Computed values

[r2SCAN+rVV10] perovskite BaZrO3, (001) film at +3% biaxial strain, space group Ima2, pseudocubic axes a ≤ b (remark: not checked against measurements; functionals disagree on how polar it is; the cell is polar, so this may be a frozen ferroelectric's response; its symmetry isn't settled): ionic polarization from formal charges = 1.9 μC/cm²
[LDA] R-type (parallel) bilayer InSe sliding from the AbbA BccB state to the AbbA CaaC state, in-plane lattice strained -2% along both axes, site letters run upward, cations lowercase and anions uppercase (remark: not checked against measurements; the LDA lacks long-range dispersion): interlayer binding energy = 9.85 meV/Å²
[rev-vdW-DF2] SiCl2I2 adspecies on the Si termination of tetragonal WSi2(112) (remark: this method missed its lab check on binding energies; an adsorbate has partly split): harmonic free energy of adsorption at 10 Pa (200 °C) = -0.45 eV, harmonic free energy of adsorption at 10 Pa (300 °C) = -0.21 eV, harmonic free energy of adsorption at 10 Pa (400 °C) = 0.03 eV
[r²SCAN] amorphous indium gallium zinc oxide with an atomic ratio of In:Ga:Zn = 2:1:2, O atom (bonded to 1 In, 1 Ga and 1 Zn; 3.26 Å from the defect) at an O vacancy holding one H (charge +1; as H on metal; the missing O was bonded to 2 In, 1 Ga and 1 Zn; nearest metals Zn at 1.9 Å, In at 2.2 Å, Ga at 2.4 Å, In at 2.6 Å and Zn at 3.1 Å) (remark: such values missed their lab check; a learned potential made the glass): quadrupole coupling C_Q of ¹⁷O = 3.33 MHz, field-gradient asymmetry η = 0.79